Simulation summary

crystal  symmetry  case  functional  result
Cl3 Ge1 H1  Pnma, No. 62  -  r2SCAN+D4  net magnetic moment 0.00 μB per atom
ScGaCl2F4  P1  no spin  r2SCAN+U  volume 16.8 Å³ per atom